{"formula": "Si0.5Ge0.5 (100) with each dimer carrying OH on its Si atom and H on its Ge atom, alternating from one side of the row to the other", "case": "reaction O-H* + AlMe3 → O-AlMe2* + CH4 (first ligand exchange), lateral cell area of 1.22 nm²", "xc": "r²SCAN+rVV10", "remark": "one random arrangement of the alloy", "bond distance of the new Al-O bond in the product state [angstrom]": 1.71}